First-principles data

DFT-r2SCAN predicts that a Bi<sub>Ge</sub> center in zinc blende GeSi (F-43m) (1-in-16 replacement) has a calculated max. energy gap near E<sub>F</sub> of 0.437 eV and a calculated ε(lowest unoccupied) − ε(highest occupied) of 0.000 eV. In experiments on Si0.5Ge0.5 (alloy, amorphous), the optical gap is 1.45 eV (film, hydrogenated a-Si,Ge:H, about 50 at.% Ge, glow discharge, Tauc plot).
DFT-PBEsol predicts that LaOS (110) (Cmce) (13.4 Å thick) has an electron affinity (EA) of 1.78 eV.